Computed values

- zirconium at the coincidence-site-lattice interface between copper (111) and tantalum-terminated rock-salt TaN(111), preferred site, area per solute 0.72 nm², surface cell ratio 13:9, relative rotation 13.9°, residual TaN strain -2.3% / -2.3%: DFT-r2SCAN (remark: an idealized interface, with no sites tried inside the TaN; the partner has distorted) shortest Zr–Cu interatomic distance involving the solute 2.58 Å, Bader charge of the Zr solute 1.51 e, on-site moment of the Zr solute by Hirshfeld population analysis 0.00 μ_B, Voronoi cell volume of the Zr solute 13.2 Å^3